{"formula": "bare Si(100), with buckled dimers (p(2×2))", "case": "one impact of a neutral 25 eV Ar atom, incident at 75° from the normal, on a line that passes 0.90 Å from Si at the top and 1.96 Å from Si 0.7 Å below the top, slab at 0 K, at the moment of the greatest force on the projectile", "xc": "r2SCAN molecular dynamics", "remark": "one trajectory, not a mean", "force on the projectile [eV/Å]": 9.9, "distance from the projectile to the nearest Si atom [Å]": 1.85, "depth of the projectile (below the host's highest atom, negative above it) [Å]": -1.55, "kinetic energy of the projectile [eV]": 19.28}
{"formula": "monoclinic HfO₂(1̄11) hydroxylated with 2.3 nm⁻² terminal and 2.3 nm⁻² bridging OH, then with 3.1 nm⁻² of the OH exchanged for Cl", "case": "one impact of a neutral 50 eV Ar atom, incidence along the normal, b = 1.87 Å to O at the top and b = 0.10 Å to Hf at depth 1.0 Å below the top, aimed 0.1 Å from the highest Hf atom, slab at 0 K, when the force on the projectile is greatest", "xc": "r2SCAN molecular dynamics", "remark": "the pseudopotentials make the closest collision's repulsion too high; one trajectory, not a mean", "force on the projectile [eV/Å]": 145.0, "distance from the projectile to the nearest Hf atom [Å]": 1.38, "depth of the projectile (below the host's highest atom, negative above it) [Å]": -0.34}